According to r²SCAN, Ta2Ru5SnB2 [P4/mbm] has a formation energy from the elements of -0.49 eV/atom.